First-principles data

HfU3N4 [Pm-3m] was studied in HSE06 hybrid DFT (remark: doubtful), where its maximum zone-centre vibrational frequency of the computational cell equals 475.4 cm-1 and its mixing energy relative to UN and HfN in the Fm-3m structure equals -4.563 meV per atom. monoclinic O8SeTe3 [C2] was studied in MACE-MPA-0 (machine-learned potential), where its maximum zone-centre vibrational frequency of the computational cell equals 744.0 cm-1.